RPBE//rev-vdW-DF2 predicts that CH3OH adsorbed on Mo(321) precovered with 1.2 C6H6 per nm² (1.67 nm² cell) (remark: the same calculation in rev-vdW-DF2 missed its lab check on clean surfaces; the clean surface's cell may differ in width) has a weakening of adsorption relative to the clean surface (positive if weaker) of 0.07 eV.
r²SCAN+rVV10//rev-vdW-DF2 predicts that atomic H adsorbed on Rh(211) precovered with 2.2 hfac per nm² (1.78 nm² cell, hfac: hexafluoroacetylacetonate) (remark: the same calculation in rev-vdW-DF2 missed its lab check on clean surfaces; the layer rearranges into a lower form than its reference; the search may have missed a lower arrangement of the layer; the slab's lower magnetic state isn't used; the clean surface's cell may differ in width) has a weakening of adsorption relative to the clean surface (positive if weaker) of 0.13 eV.